Simulation summary

## free-standing (100) slab of tetragonal (P42/nmc) ZrO2 with 7 cation layers, indexed on a 3.6 × 3.6 × 5.2 Å cell, bare
HSE06 on r²SCAN+rVV10 geometries results
remark: not checked against measurements; the k-mesh can miss a band edge
electron affinity (from the bulk band edge, mean of both faces): 1.09 eV

## free-standing (001) slab of tetragonal (P42/nmc) Hf0.5Zr0.5O2 with 2 cation layers, indexed on a 3.6 × 3.6 × 5.2 Å cell, Hf and Zr in alternate planes, bare, held to its symmetry
one-shot HSE06 on r²SCAN+rVV10 orbitals and geometries results
remark: not checked against measurements; keeps its phase only while its symmetry is held; the k-mesh can miss a band edge
electron affinity (from the bulk band edge, mean of both faces): 2.17 eV

## freestanding HfO2 membrane with (110) faces and 12 cation layers, derived from the monoclinic P21/c polymorph, bare
one-shot HSE06 on r²SCAN+rVV10 orbitals and geometries results
remark: not checked against measurements; the k-mesh can miss a band edge
electron affinity (from the bulk band edge, mean of both faces): 1.20 eV